Task: estimate the r2SCAN meta-GGA result for a neutral O monovacancy in La<sub>4</sub>CuAl<sub>3</sub>O<sub>12</sub> [No. 167] (O-rich).
Answer: defect formation energy 2.55 eV

Q: What does r2SCAN+rVV10 give for a neutral Ag monovacancy in Ca<sub>3</sub>Ag<sub>2</sub>Sn<sub>2</sub>P<sub>4</sub> [No. 164] (Ag-rich)?
A: The defect formation energy is -0.09 eV.

Task: estimate the r2SCAN+U result for a neutral Ni monovacancy in Sc3FeNiLi3O8 [C2, no. 5] (under nickel-rich conditions).
Answer: defect formation energy 0.47 eV

Task: estimate the r2SCAN+rVV10 result for a neutral Mo monovacancy in 3R-MoSe<sub>2</sub> (Mo-rich).
Answer: defect formation energy 6.13 eV

Task: estimate the r2SCAN meta-GGA result for a neutral O vacancy in Ca6HfO8 [Fm-3m] (O-rich).
Answer: defect formation energy 7.20 eV

Q: What does r2SCAN meta-GGA give for a neutral Zn monovacancy in Ag<sub>3</sub>PbZn<sub>4</sub>In(AsO<sub>4</sub>)<sub>6</sub> [No. 5] (Zn-rich)?
A: The defect formation energy is 5.27 eV.

Task: estimate the r2SCAN meta-GGA result for a neutral Zn monovacancy in chalcopyrite ZnGeP<sub>2</sub> [No. 122] (Zn-rich).
Answer: defect formation energy 3.18 eV

Task: estimate the r2SCAN meta-GGA result for a neutral Ag monovacancy in AgTaO<sub>3</sub> [No. 167] (Ag-rich).
Answer: defect formation energy 0.94 eV

Q: What does r2SCAN meta-GGA give for a neutral N monovacancy in Li<sub>10</sub>Zn<sub>8</sub>N<sub>9</sub> [No. 157] (N-rich)?
A: The defect formation energy is 0.27 eV.

Q: What does r2SCAN meta-GGA give for a neutral Ni vacancy in MoNiPt [Pmmn] (Ni-rich)?
A: The defect formation energy is 2.05 eV.

Task: estimate the r2SCAN meta-GGA result for a neutral Ge monovacancy in RbGeB<sub>3</sub>O<sub>7</sub> [No. 33] (Ge-rich).
Answer: defect formation energy 9.35 eV

Q: What does r2SCAN meta-GGA give for a neutral Ga monovacancy in Mo<sub>2</sub>GaN [No. 194] (Ga-rich)?
A: The defect formation energy is 0.81 eV.

Task: estimate the GGA-PBEsol result for a neutral N vacancy in Zr3TaN4 [P4/mmm] (N-rich).
Answer: defect formation energy 2.07 eV

Q: What does r2SCAN meta-GGA give for a neutral S monovacancy in Ba<sub>4</sub>W<sub>3</sub>S<sub>7</sub> [No. 225] (S-rich)?
A: The defect formation energy is 4.04 eV.

Q: What does r2SCAN meta-GGA give for a neutral Co monovacancy in ScCoRu [No. 91] (Co-rich)?
A: The defect formation energy is 1.72 eV.

Q: What does r2SCAN meta-GGA give for a neutral Nb vacancy in Hf7Nb42Ge23 [Pm] (Nb-rich)?
A: The defect formation energy is 0.11 eV.

Q: What does r2SCAN meta-GGA give for a neutral Si monovacancy in CsBeSiH<sub>5</sub> [No. 12] (Si-rich)?
A: The defect formation energy is 0.13 eV.

Task: estimate the r2SCAN meta-GGA result for a neutral Ca vacancy in Ca4Mg3Ag2Cd3As8 [P3m1] (Ca-rich).
Answer: defect formation energy 4.98 eV

Q: What does r2SCAN+D4 give for a neutral Se monovacancy in GaAl<sub>2</sub>Se<sub>3</sub> [No. 165] (Se-rich)?
A: The defect formation energy is 3.54 eV.

Q: What does r2SCAN meta-GGA give for a neutral O monovacancy in Hf<sub>4</sub>SbO<sub>6</sub>(AsO<sub>4</sub>)<sub>3</sub> [No. 8] (O-rich)?
A: The defect formation energy is 1.36 eV.

Q: What does r2SCAN meta-GGA give for a neutral N vacancy in Hf3AlN [Cmcm] (N-rich)?
A: The defect formation energy is 4.65 eV.

Task: estimate the r2SCAN meta-GGA result for a neutral Cu monovacancy in RhCu<sub>9</sub>Al<sub>8</sub> [No. 166] (Cu-rich).
Answer: defect formation energy 0.43 eV

Q: What does r2SCAN+rVV10 give for a neutral Ag monovacancy in NaTl<sub>5</sub>Ag<sub>4</sub>S<sub>10</sub> [No. 82] (Ag-rich)?
A: The defect formation energy is 1.20 eV.

Q: What does r2SCAN+D4 give for a neutral S monovacancy in 2H-WS<sub>2</sub> (S-rich)?
A: The defect formation energy is 3.23 eV.